compound & symmetry & theory & result \\
\hline
Br$_{4}$CdMn & R$\bar{3}$m, #166 & r2SCAN+U+rVV10 & m$_{e}$* in the ab plane 0.31 mₑ; electron effective mass along c 0.38 mₑ \\
SrTi4N6 & Cmcm & r2SCAN shifted to the HSE06 gap & RI at 589 nm (along a) 3.63; index of refraction for b-polarized light (589 nm) 3.42; n$_{c}$(589 nm) 3.82 \\
MnC2O4·3H2O & Pcca & r2SCAN+U+rVV10 & effective mass of electrons along the crystallographic b axis 18 mₑ; electron effective mass along c 18 mₑ; electron effective mass m$_{e}$* along the a direction 44 mₑ \\
F$_{2}$Na$_{9}$O$_{20}$Si$_{4}$U$_{3}$ & P2/m, #10 & r2SCAN+U & per-atom electron population of the occupied O(2p) states 4.9; barycentre of the filled part of the O 2p band referenced to the valence band edge E$_{v}$ -4.12 eV; per-atom electron population of the occupied F(2p) states 5.8; barycentre of the filled part of the F 2p band referenced to the valence band edge E$_{v}$ -4.12 eV \\
In$_{3}$Te & Imma, #74 & r2SCAN+rVV10 & normalized first moment of the occupied Te 5p projected density of states about E$_{F}$ -3.29 eV \\
MgRh$_{3}$Sc$_{2}$ & P4/mmm, #123 & r2SCAN & per-atom electron population of the occupied Sc(3d) states 1.8; normalized first moment of the occupied Sc 3d projected density of states about E$_{F}$ -2.42 eV; per-atom electron population of the occupied Rh(4d) states 8.6; normalized first moment of the occupied Rh 4d projected density of states about E$_{F}$ -2.40 eV \\
GaIrPdSnSr & P4/nmm, #129 & r2SCAN & average Bader charge of Sr 1.42 e; average Bader charge of Ir -0.99 e; average Bader charge of Pd -1.03 e; average Bader charge of Ga 0.22 e; average Bader charge of Sn 0.39 e \\
Bi$_{3}$Ge$_{3}$Sc$_{10}$ & P$\bar{6}$2m, #189 & r2SCAN & scandium 3d density of states at the Fermi energy per eV per scandium atom 1.09; germanium 4s density of states at the Fermi energy per eV per germanium atom 0.003; germanium 4p density of states at the Fermi energy per eV per germanium atom 0.066; bismuth 6s density of states at the Fermi energy per eV per bismuth atom 0.004; bismuth 6p density of states at the Fermi energy per eV per bismuth atom 0.055 \\
K$_{4}$Ni$_{3}$O$_{6}$ & P1, #1 & r2SCAN+U & stiffness matrix element C$_{11}$ 60.3 GPa; stiffness matrix element C$_{12}$ 39.6 GPa; stiffness matrix element C$_{13}$ 21.1 GPa; stiffness matrix element C$_{22}$ 70.8 GPa; stiffness matrix element C$_{23}$ 12.7 GPa; stiffness matrix element C$_{33}$ 102 GPa \\
CP$_{3}$Zr$_{5}$ & P6$_{3}$/mcm, #193 & r2SCAN & stiffness matrix element C$_{11}$ 341 GPa; stiffness matrix element C$_{12}$ 95.6 GPa; stiffness matrix element C$_{13}$ 79.8 GPa; stiffness matrix element C$_{33}$ 261 GPa; stiffness matrix element C$_{44}$ 71.2 GPa \\
C4H4IN3 & Cmce & r2SCAN+rVV10 & electron band mass 2.70 mₑ \\
AuLa$_{4}$Te$_{3}$ & Cmmm, #65 & HSE06 & computed energy gap 0.0 eV \\